DFT results

[rev-vdW-DF2] α-PbO (space group P4/nmm), sheet, 5 layers: electron affinity = 2.85 eV